Calculations on GeSiS (P4/mmm) with r²SCAN+rVV10 yield a volume of 26 Å³/atom. Calculations on FeRh₃O₆ (iron rhodium oxide) (R3) with r2SCAN yield a volume of 10 Å³/atom. Calculations on GaScSiO₅ (P2₁/c) with r2SCAN yield a volume of 12 Å³/atom. With r2SCAN, we obtain for V₂RuAg intermetallic (I4/mmm) (spin-restricted) a volume of 14 Å³/atom.